Computed values

- TlMgF5 [C2/c]: r2SCAN volume 14 Å3/atom
- C7H12Cl3NO4 [P-1]: r²SCAN+rVV10 volume 10 Å3/atom